DFT results

TiTa [Pmmn] / PET-MAD-S 1.6 (machine-learned potential) / mean atomic volume: 17.7 Å^3/atom